1. ditantalum nitride (Ta2N) (space group P-31m), cadmium diffusion via vacancies, on Ta's site, paired with a vacancy of Ta: PBEsol on r²SCAN geometries (remark: the same calculation in r2SCAN missed its lab check) activation energy of diffusion at a fixed vacancy concentration 3.56 eV
2. extra carbon atom in an interstitial position near the SiO2/SiC(1-100) boundary (4H polytype), 6.2 Å into the 4H-SiC from interface 2, bonded to 1 C + 2 Si at charge +2, bonded to 4 Si at charge -2: HSE06 (remark: one site in one model; this method missed its lab check) transition level above valence band of amorphous SiO2 (+1/0) 4.01 eV, transition level below conduction band of amorphous SiO2 (+1/0) 3.46 eV
3. β-silicon nitride (space group P6_3/m), technetium-on-silicon substitution (TcSi), net spin 0 μB at charge -3 and 1 μB at charge -4, in a metastable form at charge -4: HSE06 (remark: one charge is never the lowest (negative U); an unsure charge correction) transition level above valence band (-3/-4) 5.76 eV, transition level below conduction band (-3/-4) 0.01 eV
4. MgO (space group Fm-3m), Os on Mg's site, charge +1, spin 1/2, about D4h symmetry, nucleus: O with 6 Mg at 2.07 to 2.11 Å, 4.69 Å from the atom with the most spin, mean of 8 alike: HSE06 isotropic ¹⁷O hyperfine coupling a -0.54 MHz, axial ¹⁷O hyperfine coupling b (A∥ = a + 2b) -0.26 MHz, quadrupole coupling eQVzz/h of ¹⁷O -0.12 MHz, net spin on the atom (in its Voronoi cell) 0.001 electrons, net p spin on the atom (in its PAW sphere) 0.001 electrons
5. titanium disilicide (TiSi2) (space group Cmcm), O atoms randomly occupying interstitial sites, 12.1 per 100 lattice sites, begun on the site that a later DFT search found, atoms at rest, averaged over directions: LDA + Kubo-Greenwood on PBEsol geometries (remark: not checked against measurements) residual resistivity 204 μΩ cm, residual resistivity per defect concentration 17 μΩ cm per % of sites
6. α-cristobalite SiO2(101) surface with 4.9 single silanol groups per nm², band of the torsion of OH bonded to Si (one mode per cell) at the reacting site before the step O-HfBr3* + NH3 → O-HfBr2(NH2)* + HBr (earlier: HfBr4 binds at O-H and loses Br as HBr), 1.6 nm² cell: PBEsol (remark: not checked against measurements; rough, from few k-points) infrared intensity (per cell, summed over both in-plane directions) 97 km/mol
7. Al4Sb3As (space group P-43m), sodium-on-aluminum substitution (NaAl), an ordered alloy: HSE06 emission width at 300 K (electron capture at charge -1) 0.28 eV
8. amorphous SiO2 film on amorphous InGaZnO4, added N atom (bonded to 1 Si at 1.78 Å, 1 Zn at 2.04 Å and 2 In at 2.07 to 2.13 Å; 1.3 Å into the amorphous InGaZnO4 from the interface) at an O vacancy with 2 N in place of 2 O beside it (charge 0; 1.0 Å into the amorphous InGaZnO4 from the interface) in a stack: HSE06 ΔSCF (remark: atoms' shifts narrowly missed their lab check; one small model of the interface; includes a wider rearrangement of the stack) core-level N 1s binding energy (from the valence band maximum of amorphous InGaZnO4, calibrated to one measured line) 394.15 eV
9. amorphous In-Ga-Zn-O (In:Ga:Zn = 3:2:1), O atom (bonded to 1 In, 1 Ga and 2 Zn at 1.90 to 2.24 Å), defect-free, quenched sample 4: LAK on r²SCAN geometries (remark: such values missed their lab check; a learned potential made the glass) quadrupole coupling C_Q of ¹⁷O 2.42 MHz
10. aqueous oxidation of the Si-As bond of SiH2(OH)-AsH2 (a cluster model of arsenic-doped silicon) by H2O2 with HF, 3 further explicit waters, etchant at 1 mol/L, its parts already together, multistep oxidation: PBE0-D3(BJ)/SMD//B3LYP-D4 (remark: this method missed its lab check) Gibbs energy barrier at 25 °C (largest rise from the reactants or any minimum reached first) 70.2 kJ/mol, log10 of the Eyring rate per bond in s⁻¹ (25 °C, 1 mol/L of preassociated etchant) 0.5
11. amorphous In-Ga-Zn-O (In:Ga:Zn = 1:1:4), In atom (bonded to 5 O; 3.97 Å from the defect) at an O vacancy (charge 0; the missing O was bonded to 1 In, 1 Ga and 2 Zn; nearest metals Ga at 1.6 Å, Zn at 1.7 Å, In at 2.1 Å, Zn at 2.6 Å and Ga at 3.3 Å): r2SCAN (remark: such values missed their lab check, which had only other elements; a learned potential made the glass) quadrupole coupling C_Q of ¹¹⁵In 66 MHz, field-gradient asymmetry η 0.71
12. metathesis reaction CoCl2 + SiH2Cl2 → CoHCl + SiHCl3 in the gas phase: PBE0-D3(BJ)//ωB97X-D3(BJ) (remark: not checked against measurements) reaction enthalpy at 298 K 59.4 kJ/mol